Cu2Zn (space group I4/mmm), neutral N interstitial defect (N_i), 27-atom cell; DFT (PBEsol); DOS within ~0.4 eV of E_F 0.277 states/eV per atom
Ba4BiSb(1 0 0) (space group I4mm), 5.3 Å film; PET-MAD-S 1.6 (machine-learned potential); surface energy per unit area 0.3 J m⁻²
GeSb2Se4 (space group R3m), 2D sheet, 1 layer; rev-vdW-DF2; cleavage energy 0.4 J m⁻²
SOD-MgO(0 0 1), 9.4 Å film; HSEsol; computed lowest direct bandgap 1.810 eV; vs lab value: bulk MgO (Fm-3m): band gap 7.67 eV (ground-state structure, not zinc-blende; at Γ)
CdZnS2 (space group P3m1), neutral Zn vacancy, 36-atom cell, from the pure elements; r2SCAN meta-GGA (remark: doubtful: it includes the strain energy of another functional's geometry); formation energy E_f 4.5 eV
Li2TaNbO6 (space group R-3); DFT (PBE); computed bandgap energy 2.9 eV
SiSn (space group F-43m), (110) surface, 10.6 Å film, hydrogen-capped; LAK (remark: doubtful: it includes the strain energy of another functional's geometry); surface energy referenced to the bulk and molecular H2 0.221 J m⁻²
MgZnO2 (space group P3m1), neutral Mg vacancy (site 1 of 3), 36-atom cell, from the pure elements; MACE-MPA-0 (machine-learned potential); formation energy E_f 6.9 eV